First-principles data

| compound | space group | system | functional | remark | surface energy [J/m²] |
|---|---|---|---|---|---|
| triclinic Zn8Ge4Si4BiP15 | P1, triclinic | (0 1 -1) slab | r²SCAN | may be polar | 0.9 |
| orthorhombic CaAl2O4 | Cmcm, orthorhombic | (1 1 0) slab | r²SCAN | - | 0.9 |
| rhombohedral Ca2Al3Sn | R-3m, rhombohedral | (02-21) slab | r²SCAN | - | 0.9 |
| monoclinic Li2Nb4O11 | C2/c, monoclinic | (1 1 -1) slab | r²SCAN | - | 0.8 |
| Ba3In2O6 | I4/mmm | (001) surface | r²SCAN | - | 0.7 |
| monoclinic Cu2InTe3 | Cc, monoclinic | (1 0 1) slab | r2SCAN+rVV10 | - | 0.5 |
| monoclinic ZnTi5N6 | C2/m, monoclinic | (1 0 -1) slab | r²SCAN | - | 1.3 |
| Hf2AlC MAX phase | - | (10-11) slab | r²SCAN | - | 2.2 |
| AuTi5N4 | P63/mmc | (0001) surface | r²SCAN | - | 1.9 |
| cubic SmZrPt6 | Fm-3m, cubic | (1 0 0) slab | r²SCAN | - | 2.1 |
| monoclinic ScHf3N4 | C2/m, monoclinic | (3 1 -1) slab | r²SCAN | - | 1.7 |
| tetragonal Y4Ni3Bi8 | P-42m, tetragonal | (1 0 0) slab, nonmagnetic calculation | r2SCAN+rVV10 | - | 1.0 |
| orthorhombic Ni2Ir | Cmcm, orthorhombic | (1 3 1) slab | r2SCAN+rVV10 | - | 2.5 |
| monoclinic CuP2 | P21/c, monoclinic | (1 1 -2) slab | r2SCAN+rVV10 | - | 0.9 |
| orthorhombic HfZnAl | Imma, orthorhombic | (0 1 1) slab | r²SCAN | - | 1.8 |
| BaSc2O2 | I4/mmm | (103) surface | r2SCAN+rVV10 | - | 0.8 |